{"compound": "(2-1-16) Al2NiSiO6 surface", "space_group": "R3, No. 146", "method": "r²SCAN+U", "surface formation energy [J m⁻²]": 1.78}
{"compound": "(110) MoCa3O6 surface", "space_group": "P21/c, No. 14", "method": "r2SCAN", "surface formation energy [J m⁻²]": 1.09}
{"compound": "(11-20) Ga2IrLa6 surface", "space_group": "P-62m, No. 189", "method": "r2SCAN", "surface formation energy [J m⁻²]": 0.86}
{"compound": "(10-1) Al5Ir5Os5Ti2ZrHf2 surface", "space_group": "C2, No. 5", "method": "r2SCAN", "surface formation energy [J m⁻²]": 2.85}